First-principles data

amorphous indium gallium oxide with an atomic In:Ga ratio of 1:5, O atom (neighbours Ga at 1.84 Å (which has 4 O), Ga at 1.84 Å (4 O), Ga at 1.96 Å (5 O); 2.37 Å from the defect) at an O vacancy (charge +2; the missing O was bonded to 3 Ga; nearest metals Ga at 2.1 Å, Ga at 2.3 Å, Ga at 2.7 Å, Ga at 2.7 Å and Ga at 3.8 Å)
functional: LAK on r2SCAN geometries
remark: such values missed their lab check; a learned potential made the glass
¹⁷O QCC (C_Q): 4.35 MHz
asymmetry parameter of the nuclear quadrupole interaction: 0.43

non-crystalline In–Ga–Zn oxide with [In]:[Ga]:[Zn] = 2:3:1, O atom (bonded to 1 In and 3 Ga; 3.67 Å from the defect) at an O vacancy with one H 3.0 Å away (charge -1; as H on metal; the missing O was bonded to 2 Ga and 1 Zn; the metals nearest to the vacant site are Zn at 1.8 Å, In at 2.0 Å, In at 2.5 Å, Ga at 3.3 Å and Ga at 3.5 Å)
functional: HSE06 on r2SCAN geometries
remark: such values missed their lab check; a learned potential made the glass; metals trap two of the electrons, and in HSE06 such forms are almost never as stable as charge +1; includes a lasting rearrangement of the glass
¹⁷O QCC (C_Q): 3.88 MHz